Computed values

Q: What does r2SCAN+U give for Ni5Co3O8 (Im-3m)?
A: The largest atomic moment is 2.57 μB, the magnetisation is 0.00 T and the lead of parallel spins over the best other order is -91 meV per magnetic atom.

Task: estimate the r2SCAN+rVV10 result for Ge$_{24}$MoNaSn$_6$Te$_{32}$ (Cm) (remark: the magnetic order is undecided).
Answer: largest atomic moment 2.20 μB, magnetisation 0.02 T and lead of parallel spins over the best other order 0.0 meV per magnetic atom

Task: estimate the r²SCAN result for lanthanum iridium osmium oxide (La$_{12}$Ir$_5$OsO$_{36}$) (P$\bar{1}$).
Answer: largest atomic moment 1.11 μB, magnetisation 0.01 T and lead of parallel spins over the best other order -22 meV per magnetic atom

Task: estimate the HSE06 result for scandium vanadium oxide (Sc$_2$VO$_5$) (Cmcm).
Answer: largest atomic moment 0.77 μB, magnetisation 0.00 T and lead of parallel spins over the best other order -6 meV per magnetic atom